Calculated properties

With GGA-PBEsol, we obtain for a neutral Ar interstitial in Ag12Zn3Sn in P4/mmm (32-atom cell) an electronic density of states near the Fermi level (within about 0.4 eV) of 0.276 states/eV per atom.
With GGA-PBEsol, we obtain for Nb1 P4 Ta3 in Imm2, No. 44 an electronic density of states near the Fermi level (within about 0.4 eV) of 0.228 states/eV per atom.
With GGA-PBEsol, we obtain for a neutral H interstitial in Nb4Mn3Fe in Pmmm (32-atom cell) an electronic density of states near the Fermi level (within about 0.4 eV) of 0.705 states/eV per atom, a spin polarization P close to the Fermi level of 18.87 %, a net magnetic moment of the simulation cell (spin only) of 3.389 Bohr magnetons and a largest local spin magnetic moment μ_spin of 0.961 Bohr magnetons.
With vdW-DF3-opt1, we obtain for a Pb dopant on a Ga site (site 2 of 3) in Ga2 Sc3 Zn1 in P-3m1, No. 164 (1 in 12) an electronic density of states near the Fermi level (within about 0.4 eV) of 0.604 states/eV per atom.
Calculations on A15 V₃Pd with PBEsol+SOC yield an electronic density of states near the Fermi level (within about 0.4 eV) of 1.362 states/eV per atom.
With rev-vdW-DF2, we obtain for Mn1 Ti1 V2 in Immm, No. 71 an electronic density of states near the Fermi level (within about 0.4 eV) of 1.049 states/eV per atom.
With GGA-PBEsol, we obtain for neutral Ga on the Zn site (next to 2 Ga and 1 Zn) in Ba3 Ga2 Zn4 in C2/m, No. 12 (27-atom cell) an electronic density of states near the Fermi level (within about 0.4 eV) of 0.879 states/eV per atom.
Calculations on Nb1 W3 in Immm, No. 71 with HSE yield an electronic density of states near the Fermi level (within about 0.4 eV) of 0.322 states/eV per atom.
Calculations on a Mn dopant on a Ta site in Ge3 Si3 Ta2 W1 in C2, No. 5 (1 in 6) with r²SCAN yield an electronic density of states near the Fermi level (within about 0.4 eV) of 0.290 states/eV per atom.
Calculations on a Hf dopant on a La site in La1 Ni4 Si1 in Cmmm, No. 65 (1 in 6) with HSE yield an electronic density of states near the Fermi level (within about 0.4 eV) of 0.420 states/eV per atom.
Calculations on Cr2RhN in P-6m2 with r²SCAN yield an electronic density of states near the Fermi level (within about 0.4 eV) of 0.848 states/eV per atom.
With TPSS, we obtain for YbNi2Sn in Pm-3m an electronic density of states near the Fermi level (within about 0.4 eV) of 0.627 states/eV per atom.
With HSE12, we obtain for Ge1 Hf2 in I4/mcm, No. 140 an electronic density of states near the Fermi level (within about 0.4 eV) of 0.241 states/eV per atom.
Calculations on Ta substituting for Nb in NbRu2Pt in P4/mmm (1 in 8) with WC yield an electronic density of states near the Fermi level (within about 0.4 eV) of 0.791 states/eV per atom.
Calculations on neutral Fe on the Rh site in Al3 Fe1 Rh2 in P4/mmm, No. 123 (24-atom cell) with LAK (remark: doubtful) yield an electronic density of states near the Fermi level (within about 0.4 eV) of 0.403 states/eV per atom, a spin polarization P close to the Fermi level of -29.38 %, a net magnetic moment of the simulation cell (spin only) of 6.924 Bohr magnetons and a largest local spin magnetic moment μ_spin of 2.536 Bohr magnetons.
With rMS-RPBEl, we obtain for neutral Au on the Ca site (next to 4 Au, 8 Ca and 1 Sr) in Au1 Ca2 Sr1 in P4mm, No. 99 (32-atom cell) an electronic density of states near the Fermi level (within about 0.4 eV) of 0.823 states/eV per atom.
With HSE, we obtain for In2 Mn1 S2 Se2 in Cm, No. 8 (remark: doubtful) an electronic density of states near the Fermi level (within about 0.4 eV) of 0.025 states/eV per atom and a largest local spin magnetic moment μ_spin of 4.416 Bohr magnetons.
With HSE, we obtain for Sb substituting for Ge (site 3 of 4) in Ge4C in R-3m (1 in 24) an electronic density of states near the Fermi level (within about 0.4 eV) of 0.135 states/eV per atom.
With rev-vdW-DF2, we obtain for SnSi3C2Ge2 in P3m1 an electronic density of states near the Fermi level (within about 0.4 eV) of 0.118 states/eV per atom.
Calculations on a neutral Ge-on-Ni antisite in Hf2TiNi4Ge4 in Immm (33-atom cell) with HSEsol yield an electronic density of states near the Fermi level (within about 0.4 eV) of 0.316 states/eV per atom.
Calculations on Pd2CuSn in P4/mmm with HSEsol (remark: doubtful: the average over energy may be far from the value at the Fermi level itself, and can even change the other way) yield an electronic density of states near the Fermi level (within about 0.4 eV) of 0.304 states/eV per atom.
With HSE, we obtain for a neutral vacancy on the C sublattice (next to 6 Nb) in Al2 C2 Cr1 Nb3 in P3m1, No. 156 (32-atom cell) an electronic density of states near the Fermi level (within about 0.4 eV) of 0.322 states/eV per atom.
With r2SCAN+SOC, we obtain for an atomically thin sheet of Nb1 S3 Se1 W1 an electronic density of states near the Fermi level (within about 0.4 eV) of 0.405 states/eV per atom.
With rev-vdW-DF2, we obtain for LaRuGe3 in I4mm an electronic density of states near the Fermi level (within about 0.4 eV) of 0.404 states/eV per atom.